a-HfO₂ with a surface OH coverage of 6.7 per nm², MoCl5 adsorbed on a full inhibitor layer of trimethoxy(propyl)silane (bound by Si(nPr)(OMe)3 + H* → SiC5H13O2* + CH4O; 2.5 per nm²), simulation cell cross-section 1.19 nm² by transition-state theory on optB88-vdW//r2SCAN+rVV10 (remark: not checked against measurements; one patch of a glass that a learned potential made; with estimated vibrations) => Arrhenius activation energy of molecular desorption (400 °C) 0.68 eV, log10 of the rate constant of molecular desorption in s⁻¹ (250 °C) 9.9, log10 of the rate constant of molecular desorption in s⁻¹ (400 °C) 11.4, log10 of the rate constant of molecular desorption in s⁻¹ (550 °C) 12.3